Computed values

Crystal & Case & Theory & Remark & Result \\
\hline
GaN (wurtzite), La content 4.17% of cation sites & stress-free, one quasi-random Ga46La2N48 cell & r2SCAN+rVV10 & not checked against measurements & static permittivity perpendicular to c (at fixed strain) 10.35; static permittivity along c (at fixed strain) 11.45 \\
wurtzite-type AlN with calcium substituted on 8.33% and tantalum on 4.17% of the cation sites & stress-free, one quasi-random Al42Ca4Ta2N48 cell & HSE & - & static permittivity perpendicular to c (at fixed strain) 8.45; static permittivity along c (at fixed strain) 10.18 \\
wurtzite GaN with In on 33.3% of the cation sites & (0001) film at +3% biaxial strain, one quasi-random Ga32In16N48 cell & GGA-PBEsol & not checked against measurements & static permittivity perpendicular to c (at fixed strain) 12.83; static permittivity along c (at fixed strain) 13.66 \\
hexagonal wurtzite Al$_{0.67}$Sc$_{0.33}$N with a cation-site Ti fraction of 8.33% and an anion-site C fraction of 8.33% & stress-free, one quasi-random Al28Sc16Ti4C4N44 cell & GGA-PBEsol & - & static permittivity perpendicular to c (at fixed strain) 11.17; static permittivity along c (at fixed strain) 17.05 \\
GaN (wurtzite), In content 16.7% of cation sites & (0001) film at 0% biaxial strain, one quasi-random Ga40In8N48 cell & LDA & not checked against measurements & static permittivity perpendicular to c (at fixed strain) 10.32; static permittivity along c (at fixed strain) 11.40 \\
wurtzite AlN with Ca on 6.25% of the cation sites and compensating vacancies on 2.08% of the N sites & stress-free, one quasi-random Al45Ca3N47 cell & GGA-PBEsol & - & static permittivity perpendicular to c (at fixed strain) 8.92; static permittivity along c (at fixed strain) 11.95 \\
wurtzite AlN with Ca on 16.7% of the cation sites and Zr on 16.7% of the cation sites & stress-free, one quasi-random Al32Ca8Zr8N48 cell & LDA & - & static permittivity perpendicular to c (at fixed strain) 10.67; static permittivity along c (at fixed strain) 13.76 \\
wurtzite GaN with La on 8.33% of the cation sites & stress-free, one quasi-random Ga44La4N48 cell & LDA & not checked against measurements & static permittivity perpendicular to c (at fixed strain) 11.38; static permittivity along c (at fixed strain) 12.72 \\
hexagonal wurtzite Al$_{0.67}$Sc$_{0.33}$N with a cation-site Si fraction of 4.17% and an anion-site C fraction of 4.17% & stress-free, one quasi-random Al30Sc16Si2C2N46 cell & r²SCAN & - & static permittivity perpendicular to c (at fixed strain) 9.74; static permittivity along c (at fixed strain) 13.76 \\
BeO (wurtzite), Zn content 4.17% of cation sites & stress-free, one quasi-random Be46Zn2O48 cell & LDA & not checked against measurements & static permittivity perpendicular to c (at fixed strain) 6.77; static permittivity along c (at fixed strain) 7.50; optical permittivity perpendicular to c 3.15; optical permittivity along c 3.21 \\
wurtzite GaN with Mg on 4.17% of the cation sites and Si on 4.17% of the cation sites & stress-free, one quasi-random Ga44Mg2Si2N48 cell & HSE & not checked against measurements & static permittivity perpendicular to c (at fixed strain) 9.25; static permittivity along c (at fixed strain) 10.24 \\
wurtzite-type AlN with calcium substituted on 12.5% and zirconium on 12.5% of the cation sites & stress-free, one quasi-random Al36Ca6Zr6N48 cell & r²SCAN & - & static permittivity perpendicular to c (at fixed strain) 9.68; static permittivity along c (at fixed strain) 12.31 \\
wurtzite-type AlN with lithium substituted on 8.33% and hafnium on 16.7% of the cation sites & stress-free, one quasi-random Al36Hf8Li4N48 cell & r²SCAN & - & static permittivity perpendicular to c (at fixed strain) 9.15; static permittivity along c (at fixed strain) 11.67 \\
AlN (wurtzite), Gd content 16.7% of cation sites & (0001) film at +1% biaxial strain, one quasi-random Al40Gd8N48 cell & r2SCAN+rVV10 & not checked against measurements & static permittivity perpendicular to c (at fixed strain) 9.55; static permittivity along c (at fixed strain) 11.68 \\
wurtzite-type GaN with magnesium substituted on 8.33% and hafnium on 8.33% of the cation sites & stress-free, one quasi-random Ga40Mg4Hf4N48 cell & r2SCAN+rVV10 & not checked against measurements & static permittivity perpendicular to c (at fixed strain) 9.87; static permittivity along c (at fixed strain) 11.88 \\
wurtzite ZnO with Mg on 16.7% of the cation sites & (0001) film at +3% biaxial strain, one quasi-random Zn40Mg8O48 cell & GGA-PBEsol & not checked against measurements & static permittivity perpendicular to c (at fixed strain) 9.47; static permittivity along c (at fixed strain) 10.87 \\
wurtzite AlN with Ca on 8.33% of the cation sites and Hf on 8.33% of the cation sites & (0001) film at +3% biaxial strain, one quasi-random Al40Ca4Hf4N48 cell & r²SCAN & not checked against measurements & static permittivity perpendicular to c (at fixed strain) 9.37; static permittivity along c (at fixed strain) 12.01 \\
hexagonal wurtzite Al$_{0.67}$Sc$_{0.33}$N with a cation-site Zn fraction of 4.17% and an anion-site O fraction of 4.17% & stress-free, one quasi-random Al30Sc16Zn2N46O2 cell & r2SCAN+rVV10 & - & static permittivity perpendicular to c (at fixed strain) 9.44; static permittivity along c (at fixed strain) 14.38 \\
ZnO (wurtzite), Ca content 25% of cation sites & (0001) film at 0% biaxial strain, one quasi-random Zn36Ca12O48 cell & GGA-PBEsol & not checked against measurements & static permittivity perpendicular to c (at fixed strain) 9.07; static permittivity along c (at fixed strain) 11.02 \\
wurtzite-type GaN with magnesium substituted on 25% and silicon on 25% of the cation sites & stress-free, one quasi-random Ga24Mg12Si12N48 cell & GGA-PBEsol & not checked against measurements & static permittivity perpendicular to c (at fixed strain) 9.95; static permittivity along c (at fixed strain) 10.88 \\
silicon-doped wurtzite Al$_{0.67}$Sc$_{0.33}$N (18.8% of the cation sites) with 6.25% compensating cation vacancies & stress-free, one quasi-random Al20Sc16Si9N48 cell & r2SCAN+rVV10 & - & static permittivity perpendicular to c (at fixed strain) 10.00; static permittivity along c (at fixed strain) 14.95 \\
BeO (wurtzite), Mg content 41.7% of cation sites & stress-free, one quasi-random Be28Mg20O48 cell & GGA-PBEsol & not checked against measurements & static permittivity perpendicular to c (at fixed strain) 8.81; static permittivity along c (at fixed strain) 9.80; optical permittivity perpendicular to c 3.12; optical permittivity along c 3.16 \\
wurtzite AlN with In on 33.3% of the cation sites & (0001) film at +1% biaxial strain, one quasi-random Al32In16N48 cell & r2SCAN+rVV10 & not checked against measurements & static permittivity perpendicular to c (at fixed strain) 9.31; static permittivity along c (at fixed strain) 10.66 \\
hexagonal wurtzite Al$_{0.67}$Sc$_{0.33}$N having Ca on 6.25% of its cation sites and compensating vacancies on 2.08% of its N sites & stress-free, one quasi-random Al29Sc16Ca3N47 cell & r2SCAN+rVV10 & - & static permittivity perpendicular to c (at fixed strain) 10.09; static permittivity along c (at fixed strain) 13.95 \\